PBE run on monoclinic ordered Mg0.25Cd0.25Hg0.25Zn0.25Te in C2, no. 5 finished: hole mass (harmonic mean over directions) = 0.160 m_e, energy of mixing from Cd2HgZnTe4 and Mg2HgZnTe4 in the I-4 structure = 1.213 meV/atom
PBE run on monoclinic ordered AlIn0.5Ga1.5As2N in Cm, no. 8 finished: hole mass (harmonic mean over directions) = 0.495 m_e
PBEsol run on rhombohedral LaY2H6F3 in R-3m, no. 166 (remark: doubtful) finished: hole mass (harmonic mean over directions) = 0.196 m_e
PBE+D3(BJ) run on BiSbSeTe2 in P2/m, sheet, 1 layer finished: hole mass (harmonic mean over directions) = 0.250 m_e
r2SCAN run on orthorhombic Ag5PS4 in Cmc2_1, no. 36 (remark: doubtful) finished: hole mass (harmonic mean over directions) = 0.822 m_e
PBE run on monoclinic Sr2PbBaHF7 in Pm, no. 6 (remark: doubtful) finished: hole mass (harmonic mean over directions) = 8.048 m_e
r²SCAN+D3(BJ) run on monoclinic ordered HfS0.5Se1.5 in Pm, no. 6, two-dimensional structure, layer number N = 1 finished: hole mass (harmonic mean over directions) = 0.208 m_e
PBE run on ScAlBr5Cl in P1 finished: hole mass (harmonic mean over directions) = 0.794 m_e, energy of mixing from ScAlCl6 and ScAlBr6 in the R-3 structure = 4.796 meV/atom